formula & case & method & remark & result \\
\hline
bare W(110) & one impact of a neutral 25 eV H atom, incident along the normal, on a line that passes 0.87 Å from W at the top and 0.84 Å from W 2.1 Å below the top, slab at 0 K, depths below the host's highest atom, negative above it & r2SCAN molecular dynamics & one trajectory, not a mean; leaves out the loss to the electrons, which may be larger & kinetic energy of the slab (at 0.1 fs) 0.00 eV; kinetic energy of the slab (at 1 fs) 0.00 eV; kinetic energy of the slab (at 1.9 fs) 0.00 eV; kinetic energy of the slab (at 2.8 fs) 0.00 eV; kinetic energy of the slab (at 3.8 fs) 0.05 eV; kinetic energy of the slab (at 4.7 fs) 0.09 eV \\
initially adsorbate-free p(2×2) asymmetric-dimer Si(100) slab with F added at an areal density of 13.5 nm⁻² & one impact of a neutral 5 eV Cl atom, incident along the normal, aimed at a point 0.1 Å from the highest Si atom, on a line that passes 1.30 Å from F 0.8 Å above the top and 1.50 Å from F 0.6 Å above the top, slab at 0 K, depths below the host's highest atom, negative above it & r2SCAN molecular dynamics & one trajectory, not a mean & kinetic energy of the slab (at 116.3 fs) 2.72 eV; kinetic energy of the slab (at 158.7 fs) 2.76 eV; kinetic energy of the slab (at 201.5 fs) 2.73 eV; kinetic energy of the slab (at 242.1 fs) 2.96 eV \\
restructured variant of non-crystalline Si$_3$N$_4$ carrying both NH and F & one impact of a neutral 25 eV Ne atom, incident along the normal, on a line that passes 1.77 Å from H 0.7 Å above the top and 1.30 Å from N at the top, slab at 0 K, depths below the host's highest atom, negative above it & r2SCAN molecular dynamics & one trajectory, not a mean; a learned potential made the glass & kinetic energy of the slab (at 0.8 fs) 0.00 eV; kinetic energy of the slab (at 5 fs) 0.00 eV; kinetic energy of the slab (at 9.3 fs) 0.02 eV; kinetic energy of the slab (at 13.7 fs) 0.43 eV; kinetic energy of the slab (at 18.6 fs) 2.43 eV; kinetic energy of the slab (at 23.5 fs) 5.58 eV \\
reconstructed amorphous SiO$_2$ with OH & one impact of a neutral 25 eV Ar atom, incident along the normal, on a line that passes 1.06 Å from O 2.2 Å below the top and 1.50 Å from Si 2.4 Å below the top, slab at 0 K, depths below the host's highest atom, negative above it & r2SCAN molecular dynamics & the total energy wasn't well conserved; one trajectory, not a mean; a learned potential made the glass & kinetic energy of the slab (at 1.2 fs) 0.00 eV; kinetic energy of the slab (at 7.1 fs) 0.00 eV; kinetic energy of the slab (at 13 fs) 0.02 eV; kinetic energy of the slab (at 19 fs) 0.63 eV; kinetic energy of the slab (at 22.9 fs) 2.73 eV; kinetic energy of the slab (at 27.1 fs) 6.12 eV \\
bare MgO(100) & one impact of a neutral 25 eV Ar atom, incident along the normal, aimed at a point 0.1 Å from the highest Mg atom, on a line that passes 0.10 Å from Mg at the top and 0.09 Å from O 2.1 Å below the top, slab at 0 K, depths below the host's highest atom, negative above it & r2SCAN molecular dynamics & the total energy wasn't well conserved; one trajectory, not a mean & kinetic energy of the slab (at 187.1 fs) 8.15 eV \\
chlorinated monoclinic HfO2(-111), with 2.3 terminal Cl and 6.9 bridging Cl per nm² & one impact of a neutral 15 eV Ar atom, incident along the normal, aimed at a point 0.1 Å from the highest Hf atom, on a line that passes 0.10 Å from Hf at the top and 1.27 Å from O 1.5 Å below the top, slab at 0 K, depths below the host's highest atom, negative above it & r2SCAN molecular dynamics & one trajectory, not a mean & kinetic energy of the slab (at 1.3 fs) 0.00 eV; kinetic energy of the slab (at 8.9 fs) 0.00 eV; kinetic energy of the slab (at 16.6 fs) 0.01 eV; kinetic energy of the slab (at 24.3 fs) 0.14 eV; kinetic energy of the slab (at 34.3 fs) 1.42 eV; kinetic energy of the slab (at 44.2 fs) 3.90 eV \\
Si0.5Ge0.5(100)-(2×1), with one Cl on each dimer atom & one impact of a neutral 25 eV Ar atom, incident along the normal, aimed at a point 0.1 Å from the highest Si atom, on a line that passes 0.64 Å from Cl 1.9 Å above the top and 0.10 Å from Si at the top, slab at 0 K, depths below the host's highest atom, negative above it & r2SCAN molecular dynamics & one trajectory, not a mean & kinetic energy of the slab (at 1.2 fs) 0.00 eV; kinetic energy of the slab (at 7.1 fs) 0.00 eV; kinetic energy of the slab (at 13 fs) 0.01 eV; kinetic energy of the slab (at 19.3 fs) 0.55 eV; kinetic energy of the slab (at 25.6 fs) 5.86 eV; kinetic energy of the slab (at 29.6 fs) 11.44 eV \\
bare Mo(110) & one impact of a neutral 35 eV Ar atom, incident along the normal, aimed at a point 0.1 Å from the middle of the widest gap between the top atoms, on a line that passes 1.56 Å from Mo at the top and 1.72 Å from Mo at the top, slab at 0 K, depths below the host's highest atom, negative above it & r2SCAN molecular dynamics & one trajectory, not a mean & kinetic energy of the slab (at 1 fs) 0.00 eV; kinetic energy of the slab (at 6 fs) 0.00 eV; kinetic energy of the slab (at 11 fs) 0.00 eV; kinetic energy of the slab (at 16.1 fs) 0.01 eV; kinetic energy of the slab (at 21.3 fs) 0.06 eV; kinetic energy of the slab (at 27.1 fs) 0.98 eV \\
monolayer of WSe2 & one impact of a neutral 25 eV Kr atom, incident along the normal, on a line that passes 0.51 Å from Se at the top and 1.48 Å from W 1.7 Å below the top, slab at 0 K, depths below the host's highest atom, negative above it & r2SCAN molecular dynamics & one trajectory, not a mean & kinetic energy of the slab (at 1.3 fs) 0.00 eV; kinetic energy of the slab (at 9.8 fs) 0.00 eV; kinetic energy of the slab (at 18.5 fs) 0.01 eV; kinetic energy of the slab (at 27.4 fs) 0.30 eV; kinetic energy of the slab (at 38.8 fs) 6.09 eV; kinetic energy of the slab (at 41.7 fs) 8.75 eV \\